Calculated properties

binary-encounter-Bethe (BEB) theory on G0W0 levels//ωB97X-D3(BJ) predicts that gaseous SiEt2 (name: diethylsilicon) (remark: not checked against measurements) has an electron-impact ionization rate coefficient (Maxwellian electrons, kT = 2 eV) of 7.5e-16 m³/s, an electron-impact ionization rate coefficient (Maxwellian electrons, kT = 3 eV) of 4.8e-15 m³/s, an electron-impact ionization rate coefficient (Maxwellian electrons, kT = 5 eV) of 2.7e-14 m³/s and an electron-impact ionization rate coefficient (Maxwellian electrons, kT = 10 eV) of 1.3e-13 m³/s.

transition-state theory with Eckart tunneling on ωB97M-V//ωB97X-D3(BJ) gives the gas-phase protolysis Sn(CH3)2Cl2 + HCl → Sn(CH3)Cl3 + CH4 (remark: this method missed its lab check on rates) a log10 of the rate constant in cm³ molecule⁻¹ s⁻¹ (100 °C, high-pressure limit) of -29.9, a log10 of the rate constant in cm³ molecule⁻¹ s⁻¹ (200 °C, high-pressure limit) of -26.5, a log10 of the rate constant in cm³ molecule⁻¹ s⁻¹ (300 °C, high-pressure limit) of -24.1 and a log10 of the rate constant in cm³ molecule⁻¹ s⁻¹ (400 °C, high-pressure limit) of -22.4.

PBEsol on HSE06 geometries gives Te on As's site next to a vacancy of Ga in zinc-blende GaAs (space group F-43m) (charge 0, spin 1, about C3v symmetry, nucleus: As with 3 Ga at 2.44 to 2.46 Å, with the most spin, mean of 3 alike) (remark: the ground state is unsure; probably depends on the cell's size; rough, as it's sensitive to the k-mesh) a quadrupole coupling eQVzz/h of ⁷⁵As of 18.6 MHz.

r2SCAN on HSE06 geometries gives a defect pair of Mg replacing In and N replacing O in c-indium oxide (charge +1, spin 1/2, on the In site with 6 O at a mean 2.19 Å, about C1 symmetry, nucleus: O with 1 Mg at 2.03 Å and 3 In at 2.13 to 2.23 Å, 3.16 Å from the atom with the most spin) (remark: in a test radical the isotropic part was over 25% off the all-electron value) an isotropic ¹⁷O hyperfine coupling a of -7.64 MHz and an axial ¹⁷O hyperfine coupling b (A∥ = a + 2b) of -3.95 MHz.

r²SCAN gives an O atom (bonded to 1 In and 3 Zn at 1.92 to 2.13 Å) in amorphous oxide with a metal composition of In:Ga:Zn = 2:1:3 (pristine, quenched model 3) (remark: such values missed their lab check; a learned potential made the glass) a quadrupole coupling C_Q of ¹⁷O of -1.65 MHz and a field-gradient asymmetry η of 0.82.

DD-r2SCAN gives Pt on Zr's site in monoclinic ZrO2 (space group P21/c) (net spin 1 μB at charge -1 and 0 μB at charge -2, in a metastable form at charge -2) (remark: one charge is never the lowest (negative U); such barriers missed their lab check, and real ones can be far lower) a classical capture barrier from the configuration-coordinate curves (electron capture at charge -1) of 0.10 eV and a Marcus capture barrier (electron capture at charge -1) of 0.06 eV.

optB88-vdW//rev-vdW-DF2 predicts that the reaction H2* + Cl* → HCl* + H* on Ni-terminated δ-Ni2Si(100) (axes b < a < c) precovered with 5.7 Cl per nm² (A = 1.05 nm²) (remark: not checked against measurements; an adsorbed state may be short-lived) has a reaction energy (each species adsorbed separately) of 0.46 eV.

r2SCAN+rVV10//rev-vdW-DF2 predicts that the surface reaction Si₂H₆_ad → SiH₃SiH₂_ad + H_ad on Si-terminated Mo₃Si(110) in the presence of 5.9 coadsorbed I per nm² (A = 1.35 nm²) (remark: the same calculation in rev-vdW-DF2 missed its lab check on clean surfaces' barriers; getting through the layer probably has a higher barrier) has a reverse activation barrier from the separately adsorbed products of 0.31 eV and an energy of the transition state relative to the gas-phase reactant of 0.12 eV.

rev-vdW-DF2 predicts that the band of the O-H stretch of hydrogen-bonded OH bonded to Si (one mode per cell) at the reacting site after the step O-H* + HfCl4 → O-HfCl3* + HCl on (0001) face of beta-Si₃N₄ carrying 6.0 OH sites and 6.0 NH sites per nm² (simulation cell of 1.5 nm²) (remark: not checked against measurements; the product may have lower forms) has an infrared intensity (per cell, field normal to the surface) of 2.1 km/mol.

PBEsol on rescaled r2SCAN geometries gives a free-standing (111) slab, 1.19 nm thick, of gold (space group Fm-3m, #225) (5 atomic planes, ordered array of 6.8 H adatoms per nm² on the upper surface) (remark: not checked against measurements) an adsorption energy per H atom (against ½ H2, negative if bound, without zero-point energy) of -0.04 eV.

ωB97M-V/SMD//B3LYP-D4 gives the second intermediate in the aqueous cleavage of the Si-Si bond of SiH(OH)2-SiH3 (a cluster model of silicon) by water (helped by NH3) (3 further explicit waters, etchant at 1 mol/L, associative path; at this point: adduct) a Si-Si Wiberg bond order (bond to the leaving group) of 0.87, an intrinsic atomic orbital charge on the central Si of 1.27 e and an intrinsic atomic orbital charge on the leaving Si of 0.24 e.

rev-vdW-DF2 gives the reaction Ru(acac)3* → Ru(CH3C(O)CHC(CH2)O)(acac)2* + H* on Ru(10-15) precovered with 1.2 acac per nm² (1.69 nm² cell, acac: acetylacetonate) a C-H distance in the transition state (breaking bond) of 1.48 Å, a magnitude of the transition state's imaginary frequency (rigid slab) of 995 cm-1, a net Bader charge on the adsorbate in the transition state of -1.41 e and a zero-point correction to the forward barrier of -0.14 eV.

optB88-vdW on rev-vdW-DF2 geometries predicts that an ordered monolayer of the phosphonic acid C10H6F17O3P (R-PO(OH)2 → RPO3H* + H*, R = 1H,1H,2H,2H-perfluorodecyl, H* on a surface anion) on bare α-Al2O3(1-102) (3.08 molecules per nm², 3 per cell) (remark: not checked against measurements; protons moved, so the layer isn't quite the equation's product) has a reaction energy per molecule (from the uncoated surface and the gas, negative if favourable) of -5.23 eV.

r2SCAN+rVV10 predicts that the band of the Si-O stretch of OH bonded to Hf and Si (2 modes per cell) at the reacting site after the step O-H* + Hf(NMe2)4 → O-Hf(NMe2)3* + HNMe2 on 4H-SiC(0001) passivated with one OH group per surface silicon (simulation cell of 1.0 nm²) (remark: an idealized termination; the product may have lower forms) has a harmonic wavenumber of the band's lowest mode of 765 cm-1 and a harmonic wavenumber of the band's highest mode of 790 cm-1.

HSE06 ΔSCF on r2SCAN geometries gives a metal with a share of the trapped electrons at an O vacancy holding one H (charge -1; with two electrons trapped on metals) in Ga₂O₃ with an amorphous structure (remark: not checked against measurements; a learned potential made the glass; without the cell's charged background, about 0.2 eV higher per unit of positive charge; some sites aren't minima in HSE06; some sites include a lasting rearrangement of the glass) a core-level Ga 2p binding-energy shift (relative to its element's mean in the defect-free film, mean over the 8 sites where it's bonded to 4 O) of -0.68 eV.

optB86b-vdW on r2SCAN geometries predicts that La in solid solution in hafnium diboride (space group P6/mmm, #191) (Δμi ≤ 0 and vacancy E_f ≥ 0 as the only bounds on the rich limits, no limits from other compounds) (remark: the same calculation in r2SCAN missed its lab check; may not be converged with the cell's size; this route is in doubt) has an equilibrium activation energy of diffusion by Hf vacancies, from its most stable site (Hf-rich) of 10.99 eV and an equilibrium activation energy of diffusion by Hf vacancies, from its most stable site (B-rich) of 7.87 eV.

RPBE//rev-vdW-DF2 predicts that the reaction NiCp(NO)* → Ni(NO)* + (Cp)* on Al/Ni-terminated NiAl(110) precovered with 12.8 Al per nm² (A = 0.94 nm²) (remark: the surface itself rearranges; the top lies below the separated reactants or products) has an activation barrier from the adsorbed reactant of -0.03 eV and an energy of the transition state relative to the gas-phase reactant of -1.80 eV.

r2SCAN+rVV10//rev-vdW-DF2 gives O₂ on Al/Ru-terminated RuAl(110) (remark: the same calculation in rev-vdW-DF2 missed its lab check; some starts fell apart, so it may be short-lived; the slab's lower magnetic state isn't used) an adsorption energy (negative if bound) of -2.18 eV and a formation energy (against H2O(g) and H2(g)) of 2.79 eV.

PBEsol ΔSCF on r2SCAN+rVV10 geometries gives a Cl atom (in ClSi; bonded to Si) of reacted Si2Cl6 (split into ClSi (on Ta), 5 × Cl (on Ta) and Si (on Ta)) on bare (110)-oriented tantalum surface (adsorbed at a surface density of 0.81 × 10¹⁴ per cm²) (remark: its lab check passed, but had no case like this; other products may be lower) a core-level Cl 2p3/2 binding energy (from the Fermi level, calibrated to one measured line) of 198.81 eV.

r²SCAN predicts that Cl diffusing interstitially in ruthenium dioxide (space group P4₂/mnm, #136) (stable site: Cl on an O site with the O kicked out, topmost saddle for [001] hopping, Cl surrounded by 5 O and 3 Ru, host O pushed off-site) (remark: run without spin, though r2SCAN would give the crystal moments) has a vibrational energy ħω of Cl in the fixed host (lower of two modes across the path) of 37 meV and a vibrational energy ħω of Cl in the fixed host (higher of two modes across the path) of 44 meV.

HSE predicts that O-vacancy defect near the interface of an amorphous Y₂O₃ film on amorphous SiO₂ (5.6 Å deep in a-SiO₂ from interface 1, bonded to 2 Si, for EF at the valence band edge of a-Y₂O₃ and O₂ molecules as the reservoir) (remark: one site in one model; not checked against measurements) has a formation energy (charge 0) of 5.11 eV.

rev-vdW-DF2 predicts that AlCl3 adsorbed on Al-terminated θ-CuAl2(001) precovered with 1.1 iPr-amd per nm² (1.83 nm² cell, iPr-amd: N,N'-diisopropylacetamidinate) (remark: this method missed its lab check on clean surfaces; the clean surface's cell may differ in width) has a change in adsorption energy from the clean surface (positive if weaker) of -0.19 eV.

LAK + Landauer transport predicts that Al substituting for Ti at the (101) twin boundary in C54 TiSi₂ (coverage of 2.49 solute atoms per nm², with c the longest axis and a the shortest) (remark: the same calculation in r2SCAN missed its lab check on pure metals' clean boundaries; may not be converged) has a specific resistance added to the clean boundary's of 0.343 fΩ m², a specific resistance of 1.31 fΩ m², a mean electron reflection probability of 45.9 % and a Landauer conductance per area of 0.3506 ×10¹⁵ S/m².

DD-PBE0 on HSE06 geometries predicts that a defect pair of Zr replacing Y and interstitial O in C-type yttrium oxide (charge 0, spin 1/2, on the Y site with 6 O at a mean 2.28 Å, about C1 symmetry, nucleus: Zr with 7 O at 2.12 to 2.25 Å, part of the defect, 2.12 Å from the atom with the most spin) (remark: this charge is never the stable one; the isotropic part lacks core polarization) has an axial ⁹¹Zr hyperfine coupling b (A∥ = a + 2b) of 0.69 MHz.

DD-PBE0 on HSE06 geometries predicts that a defect pair of Be replacing Ga and Fe replacing Ga in wurtzite gallium nitride (space group P6₃mc, #186) (charge 0, spin 3, about C1 symmetry, nucleus: N with 3 Ga at 1.94 Å, 3.83 Å from the atom with the most spin) (remark: a state with opposed spins is lower; not HSE06's ground state) has an isotropic ¹⁴N hyperfine coupling a of 4.58 MHz, an axial ¹⁴N hyperfine coupling b (A∥ = a + 2b) of 5.96 MHz, a quadrupole coupling eQVzz/h of ¹⁴N of 4.33 MHz and a net spin on the atom (in its Voronoi cell) of 0.774 electrons.

LAK on r2SCAN geometries gives an O atom (bonded to 3 In and 1 Ga; 2.99 Å from the defect) at interstitial H (charge -1; as H on metal; nearest metals In at 1.8 Å, In at 1.9 Å, Ga at 2.9 Å, Ga at 3.0 Å and Ga at 3.1 Å) in amorphous oxide with a metal composition of In:Ga:Zn = 3:2:1 (remark: such values missed their lab check; a learned potential made the glass; usually not the lowest form at this charge; includes a lasting rearrangement of the glass) a quadrupole coupling C_Q of ¹⁷O of -1.83 MHz.

PBEsol ΔSCF on r2SCAN+rVV10 geometries predicts that a C atom (bonded to H, 2 C and Hf, and to Hf of the surface) of intact adsorbed HfCp(NMe2)3 on surface-hydroxylated m-HfO₂(001) (7.6 OH_br/nm²) (adsorbed at a surface density of 0.95 × 10¹⁴ per cm²) (remark: not checked against measurements; partly dissociated, with a bond stretched by over 18%; at best metastable, as a reacted form is lower) has a core-level C 1s binding-energy shift (relative to C bonded to H, 2 C and Hf in gaseous HfCp(NMe2)3) of -1.21 eV.

r²SCAN gives the Cl_Mo + H_i defect complex in molybdenum (space group Im-3m, #229) (108-atom host supercell, defects separated by 2.89 Å, no host atom adjacent to both, 4 molybdenum atoms next to the hydrogen) (remark: not checked against measurements) a binding energy (positive if they attract) of 0.340 eV.

r²SCAN predicts that an O atom (bonded to 1 In and 2 Ga at 1.80 to 2.16 Å) in amorphous In-Ga-Zn oxide (In:Ga:Zn = 1:4:1) (defect-free, quenched sample 8) (remark: such values missed their lab check; a learned potential made the glass) has a quadrupole coupling C_Q of ¹⁷O of 5.50 MHz and a field-gradient asymmetry η of 0.62.

HISS predicts that Si-site P complexed with H in the vicinity of the interface between SiO₂ and basal-plane 4H-SiC (0.8 Å inside 4H-SiC from interface 1, SiO₂/4H-SiC on the (0001) Si face) (remark: one site in one model; not checked against measurements) has a passivation reaction energy (negative if exothermic) exchanging atoms with H2 molecules (Fermi level at mid-gap of 4H-SiC) of -0.31 eV.

LC-ωPBE-D3(BJ)/SMD//B3LYP-D4 with no outer waters gives the aqueous half-reaction [TeO2(OH)4]²⁻ + 2 H⁺ + 2 e⁻ ⇌ [TeO3]²⁻ + 3 H2O (remark: the same calculation in ωB97M-V/SMD missed its lab check; the method's mean absolute error on like measurements is 0.44 V) a standard reduction potential vs SHE of 0.93 V.

HSE06 on r2SCAN geometries gives an O atom (bonded to 3 In and 1 Ga at 1.87 to 2.34 Å) in amorphous oxide with a metal composition of In:Ga:Zn = 10:1:1 (pristine, quenched model 7) (remark: such values missed their lab check; a learned potential made the glass) a quadrupole coupling C_Q of ¹⁷O of -2.79 MHz.